## Au$_6$Ga$_3$Nb$_2$Ta (Cmmm)
DFT-PBEsol results
ΔH$_f$: -0.15 eV/atom